DFT results

At the r²SCAN+rVV10 level, tetragonal ordered CdTe0.5Se0.5 (space group P-4m2) shows a formation energy from the elements of -0.61 eV atom⁻¹.
At the r²SCAN+rVV10 level, orthorhombic CaSbIO7 (space group Imma) shows a formation energy from the elements of -1.40 eV atom⁻¹.
At the anisotropic Eliashberg theory in PBEsol level, ThPt3B (space group P4mm) shows a superconducting transition temperature from anisotropic Eliashberg theory of 0.5 K.
At the r²SCAN level, CaMgCdN2 (space group P3m1) shows a formation energy from the elements of -0.55 eV atom⁻¹.
According to linear response in PBEsol, LaTcSi (space group P4/nmm) has a λ of 0.47.
At the HSE level, tetragonal CsHg2AsI2 (space group P-4m2) shows a calculated VBM–CBM gap of 1.27 eV.
At the optB86b-vdW level, Tl3HgF3 (space group Cm) shows a magnetic moment per atom of 0.00 μB per atom.
At the r²SCAN level, orthorhombic ordered Ta0.5Nb0.5B2 (space group Pmmm) shows a Fermi velocity (RMS average) of 8.79 10⁵ m/s.